* gadolinium sesquisulfide (Gd$_{2}$S$_{3}$) (space group Pnma, no. 62), (0 0 1) facet, 15.1 Å film: HSE06 maximum site-projected spin moment 7.020 μB
* Lu5Ir2 (space group C2/c), (001) surface, 10.4 Å film: BLYP calculated band gap 0.00 eV
* SrPd$_{5}$Bi$_{2}$(0 0 1) surface (space group Immm, no. 71), 11.5 Å film: PBEsol work function 4.28 eV
* Hf$_{5}$Zr$_{2}$C$_{7}$ (space group I4/mmm, no. 139), N-on-C substitution (NC) (next to 2 Hf and 4 Zr), 7.14% N: r²SCAN density of states within about 0.4 eV of the Fermi energy 0.125 states/eV per atom
* GeAl2O4 (space group Ama2), neutral Al-on-Ge antisite, 42-atom cell, from the pure elements: PBEsol formation energy -1.05 eV
* CoPt$_{2}$Ge$_{4}$(1 1 0) surface (space group C2/m, no. 12), 9.5 Å film: PBEsol surface energy per unit area 1.29 J/m^2
* Ba$_{2}$AuCuAs$_{2}$(11$\bar{2}$0) surface (space group P$\bar{6}$m2, no. 187), 4.4 Å film: vdW-DF-C09 calculated band gap 0.97 eV
* HP3-silicon disulfide, Re-on-Si substitution (ReSi), 1 in 8: r²SCAN a-axis lattice constant 5.563 Å, lattice constant c 8.843 Å, mean dopant-site bond length (CN = 4) 2.236 Å, change in average atomic volume 2.380 %